Calculations on N-site-doped AlN (P63mc, [As]/([As]+[N]) = 2.78%, N_As = 1.3×10²¹ cm⁻³) (periodic neutral impurities, r2SCAN lattice of the undoped host) with DFT-r2SCAN (remark: not checked against measurements) yield a mean stress-free linear lattice strain of 0.812 %, a c-axis lattice strain upon cell relaxation of 0.817 %, an eigenstrain perpendicular to the c axis of 0.810 %, a ratio of linear lattice strain to dopant concentration, ε/N of 6.09 Å³ and a calculated bandgap variation arising from impurity-induced lattice strain alone of -0.223 eV. Calculations on CdTe (F-43m) with As on 3.12% of the Te sites (4.5×10²⁰ cm⁻³) (periodic array of neutral dopants, at the undoped r2SCAN+rVV10 lattice) with DFT-r2SCAN (remark: not checked against measurements) yield a mean stress-free linear lattice strain of -0.246 %, a ratio of linear lattice strain to dopant concentration, ε/N of -5.45 Å³ and a calculated bandgap variation arising from impurity-induced lattice strain alone of 0.024 eV.